At the r2SCAN+rVV10 level, YZrGe2 (Amm2) shows a shear modulus G of 64 GPa and an E-modulus of 161 GPa. At the r2SCAN+rVV10 level, Al$_5$Mg$_3$BiTe$_9$ (Pm, monoclinic) shows a shear modulus G of 17 GPa and an E-modulus of 42 GPa. At the r2SCAN+rVV10 level, ScCuTe$_2$ (P3m1, trigonal) shows a shear modulus G of 26 GPa and an E-modulus of 69 GPa. According to r2SCAN, Sr6La6RhPd24Zn8 (Pm-3m) has a shear modulus G of 35 GPa and an E-modulus of 93 GPa. According to r2SCAN, Al$_4$Ga$_2$Be$_2$O$_{11}$ (C2/c, monoclinic) has a shear modulus G of 135 GPa and an E-modulus of 338 GPa. At the r2SCAN level, Pd$_6$LaCa (P4/mmm, tetragonal) shows a shear modulus G of 40 GPa and an E-modulus of 106 GPa. According to r2SCAN, TaPd3 (Pmmn) has a shear modulus G of 76 GPa and an E-modulus of 205 GPa. According to r2SCAN, Y$_9$LiC$_6$ (P$\bar{3}$1m, trigonal) has a shear modulus G of 23 GPa and an E-modulus of 59 GPa.